PET-OMat-S (machine-learned potential) gives Cd2 Hg2 Se1 Te3 (P1) an incompressibility of 35 GPa.

r2SCAN meta-GGA gives ScPd6Sn2 (P-62m) an incompressibility of 139 GPa.

MACE-MPA-0+D3(BJ) (machine-learned potential) gives Ca1 Lu2 O6 Zr1 (R3) an incompressibility of 146 GPa.

DFT (PBEsol) predicts that Sc3PbO (Pm-3m) has an incompressibility of 104 GPa.

rev-vdW-DF2 gives magnesium thioaluminate (MgAl2S4) (R-3m) an incompressibility of 42 GPa.

HSE06 hybrid DFT gives Pd1 Zn1 (Pmmn) an incompressibility of 123 GPa.

MACE-MPA-0 (machine-learned potential) gives MgZr3N4 (I4/mmm) an incompressibility of 209 GPa.

MACE-MPA-0 (machine-learned potential) predicts that Mg1 Mn3 S1 Se1 Te2 (Cm) has an incompressibility of 45 GPa.

SevenNet-0 (machine-learned potential) predicts that Ga1 Nb6 Pt1 (Pm-3) has an incompressibility of 177 GPa.

DFT (PBEsol) gives Nb2V2C3 (C2/m) an incompressibility of 240 GPa.

SevenNet-l3i5 (machine-learned potential) gives Au1 Cu5 Sn2 (Pmm2) an incompressibility of 101 GPa.

MACE-MPA-0 (machine-learned potential) predicts that Sc2InS (R3m) has an incompressibility of 67 GPa.

EAM (force field) predicts that Au1 Cu3 Mg2 (R-3m) (remark: doubtful: it relaxed to a cell whose proportions differ from the given one's by over 8%) has an incompressibility of 102 GPa.

EAM (force field) predicts that Cu1 Mo2 Ti3 (P-3m1) has an incompressibility of 137 GPa.

PET-MAD-S 1.6+D3(BJ) (machine-learned potential) predicts that Cl6 Ga1 Tl1 (C2) has an incompressibility of 18 GPa.

BEEF-vdW predicts that Co1 Mg1 V2 (F-43m) has an incompressibility of 127 GPa.

SevenNet-0 (machine-learned potential) gives Ga1 Pt2 Sc3 (Immm) an incompressibility of 112 GPa.

PET-OMAD-S (machine-learned potential) predicts that NaBaP (F-43m) has an incompressibility of 27 GPa.

r2SCAN meta-GGA gives Al5 Cu2 Ni2 Pt1 (P4mm) an incompressibility of 162 GPa.

DFT (PBEsol) gives TaMoCo4 (P-3m1) an incompressibility of 275 GPa.

PET-MAD-S 1.6 (machine-learned potential) predicts that CaVAsO6 (P312) has an incompressibility of 123 GPa.

MACE-MPA-0 (machine-learned potential) gives In2 Mg3 Ru2 (R-3m) an incompressibility of 79 GPa.

MACE-MPA-0 (machine-learned potential) predicts that Al2 Cu3 Pd1 Zr2 (P3m1) has an incompressibility of 130 GPa.

PET-OMAD-S (machine-learned potential) predicts that Cu2 Pt3 Ti1 (Cmmm) has an incompressibility of 207 GPa.

SevenNet-0 (machine-learned potential) predicts that O8 P1 Sc2 V1 (Amm2) has an incompressibility of 78 GPa.

PET-OMat-S (machine-learned potential) predicts that Ti3 W1 (Immm) has an incompressibility of 128 GPa.

PET-OMAD-S (machine-learned potential) predicts that BaCu2Si (P63/mmc) has an incompressibility of 55 GPa.

PET-OMAD-S (machine-learned potential) gives Mg1 Pb2 Se5 Sn2 (R3m) an incompressibility of 52 GPa.

rigid-ion Morse (force field) predicts that Ge1 Mg6 O8 (Fm-3m) has an incompressibility of 147 GPa.

PET-OMat-S (machine-learned potential) predicts that B1 In2 La1 Ru2 (P4/mmm) has an incompressibility of 121 GPa.

r2SCAN meta-GGA gives titanium phosphide (TiP) (Fm-3m) an incompressibility of 143 GPa.

WC gives L12-ordered AgCu3 an incompressibility of 156 GPa.